DFT results

Au2Ge2Th (space group I4/mmm) by r2SCAN → N_6d(E_F) of Th in states/(eV·Th atom) 0.35, N_5f(E_F) of Th in states/(eV·Th atom) 0.42, N_5d(E_F) of Au in states/(eV·Au atom) 0.064, N_4s(E_F) of Ge in states/(eV·Ge atom) 0.042, N_4p(E_F) of Ge in states/(eV·Ge atom) 0.17
AgIrO6Pb2 (space group R3) by r2SCAN → N_4d(E_F) of Ag in states/(eV·Ag atom) 0.14, N_6s(E_F) of Pb in states/(eV·Pb atom) 0.055, N_6p(E_F) of Pb in states/(eV·Pb atom) 0.046, N_5d(E_F) of Ir in states/(eV·Ir atom) 0.79, N_2p(E_F) of O in states/(eV·O atom) 0.16